DFT results

crystal  space group  functional  result
C12H19O4P  P21  r2SCAN+rVV10  nearest-neighbour H–O distance 1.01 Å; nearest-neighbour C–H distance 1.08 Å; NN C–C separation 1.39 Å; nearest-neighbour C–O distance 1.42 Å; nearest-neighbour P–O distance 1.50 Å
half-Heusler MgPtSb  -  r2SCAN  nearest-neighbour Mg–Pt distance 2.72 Å; nearest-neighbour Pt–Sb distance 2.72 Å
CsTl2TmCl6 (cesium thallium thulium chloride)  #146  r2SCAN+rVV10  nearest-neighbour Tm–Cl distance 2.58 Å; nearest-neighbour Tl–Cl distance 3.10 Å; nearest-neighbour Cs–Cl distance 3.29 Å
Ga2GeSe6  #15  r2SCAN+rVV10  nearest-neighbour Ga–Se distance 2.34 Å; nearest-neighbour Ge–Se distance 2.35 Å
CsNpS3 (cesium neptunium sulfide)  #221  r2SCAN+rVV10  nearest-neighbour Np–S distance 2.60 Å; nearest-neighbour Cs–S distance 3.68 Å
Fe4Ge (iron germanide)  #87  r2SCAN  NN Fe–Fe separation 2.48 Å; nearest-neighbour Fe–Ge distance 2.55 Å
La3AsNS  #11  r2SCAN+rVV10  nearest-neighbour La–N distance 2.24 Å; nearest-neighbour La–S distance 2.91 Å; nearest-neighbour La–As distance 2.98 Å
Mn-Ru compound Mn2Ru5  #15  r2SCAN  NN Ru–Ru separation 2.61 Å; nearest-neighbour Mn–Ru distance 2.62 Å
Ti-Ir-Ga compound Ti4Ir5Ga  #123  r2SCAN  nearest-neighbour Ir–Ga distance 2.64 Å; nearest-neighbour Ti–Ir distance 2.68 Å
Ir5In3  Cmmm  r2SCAN  nearest-neighbour Ir–In distance 2.73 Å; NN Ir–Ir separation 2.80 Å
ZnHCl  #14  r2SCAN+rVV10  nearest-neighbour Zn–H distance 1.65 Å; nearest-neighbour Zn–Cl distance 2.29 Å
Zr5O2N5  #8  r2SCAN  nearest-neighbour Zr–N distance 2.06 Å; nearest-neighbour Zr–O distance 2.12 Å
Sr-Zn-Sn compound Sr3Zn4Sn4  #71  r2SCAN  nearest-neighbour Zn–Sn distance 2.60 Å; nearest-neighbour Sr–Sn distance 3.48 Å; nearest-neighbour Sr–Zn distance 3.51 Å
Ta4AlB10 (tantalum aluminum boride)  #191  r2SCAN  NN B–B separation 1.76 Å; nearest-neighbour Al–B distance 2.39 Å; nearest-neighbour Ta–B distance 2.40 Å
Sb2O3(TeO3)2  #14  r2SCAN  nearest-neighbour Te–O distance 1.87 Å; nearest-neighbour Sb–O distance 1.90 Å
La-Y-Ag-Al compound LaY2Ag2Al7  #166  r2SCAN  nearest-neighbour Ag–Al distance 2.72 Å; NN Al–Al separation 2.73 Å; nearest-neighbour Y–Al distance 3.19 Å; nearest-neighbour La–Ag distance 3.23 Å